Simulation summary

crystal	symmetry	system	theory	remark	result
rhombohedral BaPt$_{2}$Cd	R-3m	-	r2SCAN	-	softest optical mode frequency at q = 0 (negative if unstable) 47.12 cm^-1
cubic LiZrIrPb	F-43m	-	PET-MAD-S 1.6 (machine-learned potential)	-	softest optical mode frequency at q = 0 (negative if unstable) 122.7 cm^-1
trigonal YGa$_{2}$Ge$_{2}$	P-3m1	-	PBEsol	-	softest optical mode frequency at q = 0 (negative if unstable) 83.33 cm^-1; 300 K lattice-scattering resistivity in the basal plane 14.24 μΩ cm; phonon contribution to the c-axis resistivity at room temperature 31.84 μΩ cm; dimensionless electron–phonon coupling λ$_{el}$-ph 0.340; mean free path l$_{e}$ of conduction electrons at room temperature 11.30 nm
ScZr2N3	Immm	-	PET-MAD-S 1.6 (machine-learned potential)	-	softest optical mode frequency at q = 0 (negative if unstable) 172.9 cm^-1
GeSb2SeTe3	R3m	-	vdW-DF2	-	softest optical mode frequency at q = 0 (negative if unstable) 19.11 cm^-1
ZrSiC2	Cm	-	PBEsol	-	softest optical mode frequency at q = 0 (negative if unstable) 122.4 cm^-1
tetragonal YRh$_{2}$Sn	I4/mmm	+3% shear strain between [110] and [001]	HSE06	-	softest optical mode frequency at q = 0 (negative if unstable) 120.3 cm^-1
tetragonal MnSnAl	P4$_{2}$/mmc	on the lattice of MnGaAl	SevenNet-l3i5 (machine-learned potential)	-	softest optical mode frequency at q = 0 (negative if unstable) -46.12 cm^-1
rhombohedral Cd$_{3}$ZnSeTe$_{3}$	R3m	-	Stillinger-Weber (force field)	-	softest optical mode frequency at q = 0 (negative if unstable) 39.62 cm^-1
cubic CsO$_{4}$Br	F-43m	on the lattice of CsO4Cl	r2SCAN	-	softest optical mode frequency at q = 0 (negative if unstable) 35.81 cm^-1
CoPdCu2In	P3m1	-	PBEsol	not the ground state	softest optical mode frequency at q = 0 (negative if unstable) 86.62 cm^-1
triclinic TeSe$_{3}$O	P1	+2% biaxial strain in the (010) plane	r2SCAN	-	softest optical mode frequency at q = 0 (negative if unstable) 35.06 cm^-1
rhombohedral CdGaAsSe	R3m	on the lattice of CdGaAsS	MACE-MPA-0 (machine-learned potential)	-	softest optical mode frequency at q = 0 (negative if unstable) 42.85 cm^-1
trigonal TiV$_{3}$C$_{2}$	P3m1	-	HISS	-	softest optical mode frequency at q = 0 (negative if unstable) -255.3 cm^-1
rhombohedral Lu$_{6}$TeO$_{12}$	R-3	-	HSE06	-	softest optical mode frequency at q = 0 (negative if unstable) 85.54 cm^-1
HfRuI6	P-31m	-	HSE06+D3	-	softest optical mode frequency at q = 0 (negative if unstable) -32.81 cm^-1
tetragonal HfTi$_{2}$Au	P4/mmm	-	PET-OMat-S (machine-learned potential)	-	softest optical mode frequency at q = 0 (negative if unstable) 77.67 cm^-1
trigonal VTi$_{2}$SiC$_{4}$	P3m1	-	PET-OMat-S (machine-learned potential)	-	softest optical mode frequency at q = 0 (negative if unstable) 108.2 cm^-1
La2Ga2AlAs5	I-4m2	on the lattice of In2Ga2AlAs5	PET-OMAD-S (machine-learned potential)	-	softest optical mode frequency at q = 0 (negative if unstable) -70.58 cm^-1
cubic BaPt$_{4}$Cd	F-43m	-	PBEsol	-	softest optical mode frequency at q = 0 (negative if unstable) 62.55 cm^-1
tetragonal RbLiMgTe$_{2}$	I-4m2	-	PET-OMAD-S (machine-learned potential)	-	softest optical mode frequency at q = 0 (negative if unstable) 52.53 cm^-1; lattice thermal conductivity (κ$_{xx}$ + κ$_{yy}$ + κ$_{zz}$)/3 at room temperature 1.096 W/(m K); phonon thermal conductivity perpendicular to the c-axis at room temperature 1.386 W/(m K); c-axis lattice thermal conductivity at room temperature 0.517 W/(m K); mean κ$_{lat}$ of the monoisotopic crystal at room temperature 1.126 W/(m K)
monoclinic La$_{3}$NOS$_{2}$	C2/m	+2.25% shear strain between [100] and [010]	PBEsol	-	softest optical mode frequency at q = 0 (negative if unstable) 62.52 cm^-1; average high-frequency dielectric constant 6.355; isotropically averaged refractive index n(λ → ∞) 2.521
CsAgPo	P4/nmm	+1% biaxial strain in the (001) plane	HSE06	-	softest optical mode frequency at q = 0 (negative if unstable) 23.57 cm^-1
BeAl2Te3Se	P1	-1.5% uniaxial strain along [100]	PBEsol	-	softest optical mode frequency at q = 0 (negative if unstable) 72.10 cm^-1; average high-frequency dielectric constant 8.039; isotropically averaged refractive index n(λ → ∞) 2.835
trigonal CrCdInF$_{6}$	P312	-	PBEsol	-	softest optical mode frequency at q = 0 (negative if unstable) 54.17 cm^-1
GaAlBP3	C2221	-	PET-MAD-S 1.6 (machine-learned potential)	-	softest optical mode frequency at q = 0 (negative if unstable) 128.3 cm^-1; lattice thermal conductivity (κ$_{xx}$ + κ$_{yy}$ + κ$_{zz}$)/3 at room temperature 47.76 W/(m K); mean κ$_{lat}$ of the monoisotopic crystal at room temperature 49.51 W/(m K)
fluorite-type PtIn$_{2}$	-	+1.2% biaxial strain in the (111) plane	PET-OMAD-S (machine-learned potential)	-	softest optical mode frequency at q = 0 (negative if unstable) 131.0 cm^-1
rhombohedral MgAl$_{2}$TiO$_{6}$	R3	-2.4% uniaxial strain along [0001]	r2SCAN	-	softest optical mode frequency at q = 0 (negative if unstable) 259.3 cm^-1
CoPdNi2	P4/mmm	-	HISS	doubtful: it relaxed to a cell whose proportions differ from the given one's by over 8%	softest optical mode frequency at q = 0 (negative if unstable) 136.6 cm^-1
KLaS2	R-3m	+3% uniaxial strain along [1-100]	HSE06	-	softest optical mode frequency at q = 0 (negative if unstable) 86.54 cm^-1
orthorhombic PbHg$_{4}$S$_{5}$	Imm2	-	MACE-MPA-0 (machine-learned potential)	-	softest optical mode frequency at q = 0 (negative if unstable) 18.34 cm^-1
Hg2Zn2Se3Te	Cm	+2.4% biaxial strain in the (001) plane, other dimensions held	PBEsol	-	softest optical mode frequency at q = 0 (negative if unstable) 26.07 cm^-1